Simulation summary

Formula & Space group & System & Method & Remark & Surface energy γ [J/m²] \\
\hline
L10 NiPd(110) surface & - & 7.5 Å film & DFT-PBEsol & - & 2.1 \\
Cu$_{2}$AgPt(110) surface & Pmm2 & 6.6 Å film & WC & doubtful: it includes the strain energy of another functional's geometry & 1.6 \\
GaRu$_{3}$(0001) surface & P6$_{3}$/mmc & 8.7 Å film & RPBE & doubtful: it includes the strain energy of another functional's geometry & 1.4 \\
ordered In$_{0.75}$Al$_{0.25}$P(010) surface & Cm & 10.3 Å film & DFT-PBE & - & 0.6 \\